First-principles data

Q: What does r2SCAN+rVV10 give for GeBiSbSe4 (R3m)?
A: The enthalpy of formation is -0.29 eV per atom.